{"compound": "Cr5Ge3", "space_group": "I4/mcm", "method": "WC", "calculated band gap [eV]": 0.00}
{"compound": "orthorhombic MnCoGe", "method": "LDA", "calculated band gap [eV]": 0.00}
{"compound": "Au4Cu3", "space_group": "No. 71", "method": "r²SCAN", "calculated band gap [eV]": 0.00}
{"compound": "Ti2SiGe", "space_group": "Pmmm", "system": "+3% shear strain between [001] and [100]", "method": "GGA-PBEsol", "calculated band gap [eV]": 0.00}
{"compound": "Ni4AuIn", "space_group": "No. 12", "system": "at 2.5 GPa", "method": "SCAN", "calculated band gap [eV]": 0.00}
{"compound": "In2TaPO8", "space_group": "No. 65", "system": "at 6 GPa", "method": "r²SCAN+rVV10", "calculated band gap [eV]": 1.77}
{"compound": "β-GaSe", "system": "-1% uniaxial strain along [11-20]", "method": "HSE06+D3", "calculated band gap [eV]": 2.05, "observed": "unstrained GaSe (hexagonal, P63/mmc): band gap = 2.04 eV"}
{"compound": "C6Cl4O2", "space_group": "No. 14", "system": "+3% biaxial strain in the (001) plane", "method": "rVV10", "calculated band gap [eV]": 1.31}
{"compound": "In3Al2Sb2As3", "space_group": "No. 44", "system": "+3% biaxial strain in the (010) plane, other dimensions held", "method": "r²SCAN", "remark": "doubtful: the gap is so narrow that the bands may be crossed or inverted", "calculated band gap [eV]": 0.10}
{"compound": "Zr2NiBiP", "space_group": "P63/mmc", "method": "r²SCAN", "calculated band gap [eV]": 0.00}
{"compound": "C4H8Cl2N8Zn", "space_group": "No. 14", "system": "at 3 GPa", "method": "PBEsol+D3", "calculated band gap [eV]": 4.37}
{"compound": "Ba2Ag4CuGe3", "space_group": "No. 115", "system": "+1.5% biaxial strain in the (001) plane", "method": "GGA-PBEsol", "calculated band gap [eV]": 0.00}
{"compound": "C18H8O4", "space_group": "P21/c", "method": "LDA", "calculated band gap [eV]": 2.52}
{"compound": "Zr3Co8In", "space_group": "P3m1", "system": "spins ferromagnetic", "method": "HSE", "calculated band gap [eV]": 0.00}
{"compound": "In4SnSe8", "space_group": "R3m", "system": "+3% uniaxial strain along [1-100], other dimensions held", "method": "LDA", "calculated band gap [eV]": 0.00}
{"compound": "Ca4Cu8GaGeAs6", "space_group": "No. 121", "method": "HSE03", "calculated band gap [eV]": 0.00}